Calculated properties

| formula | symmetry | theory | result |
|---|---|---|---|
| Hf7C5Cl4 | P3m1 | r²SCAN | density 9.32 g/cm³; energy above competing phases 39 meV/atom; cohesive energy 6.92 eV/atom; states at Fermi level 0.20 per eV per atom |
| RhIrP | F-43m | r²SCAN | density 12.84 g/cm³; energy above competing phases -5 meV/atom; cohesive energy 5.98 eV/atom; states at Fermi level 0.27 per eV per atom |
| CaMnS4Si | Pmn2_1 | r²SCAN | density 2.35 g/cm³; cohesive energy 4.37 eV/atom |
| Lu2SbTe | R-3m | r²SCAN+rVV10 | density 9.10 g/cm³; energy above competing phases 3 meV/atom; cohesive energy 4.92 eV/atom; states at Fermi level 0.36 per eV per atom |
| Sc2O | I41/amd | r²SCAN | density 3.78 g/cm³; energy above competing phases 0 meV/atom; cohesive energy 5.77 eV/atom; states at Fermi level 0.50 per eV per atom |
| gallium monoxide | Imm2 | r²SCAN | density 4.65 g/cm³; energy above competing phases 37 meV/atom; cohesive energy 4.57 eV/atom |
| Ga2LaO6Y | Pmn2_1 | r²SCAN | density 6.72 g/cm³; cohesive energy 6.04 eV/atom |
| Sn2SbSe | R-3m | r²SCAN | density 6.54 g/cm³; energy above competing phases 105 meV/atom; cohesive energy 3.03 eV/atom; states at Fermi level 0.63 per eV per atom |
| CsCl-type HfRu | - | r²SCAN | density 13.77 g/cm³; energy above competing phases -289 meV/atom; cohesive energy 7.19 eV/atom; states at Fermi level 0.17 per eV per atom |
| CN2Na7 | P4/mmm | r²SCAN | density 1.38 g/cm³; energy above competing phases 70 meV/atom; cohesive energy 2.69 eV/atom; states at Fermi level 0.24 per eV per atom |
| MgAlSbTe | R3m | r²SCAN+rVV10 | density 4.00 g/cm³; energy above competing phases 55 meV/atom; cohesive energy 3.29 eV/atom |
| NiO6Sm2Ti | P2_1/c | r²SCAN+U | density 7.16 g/cm³ |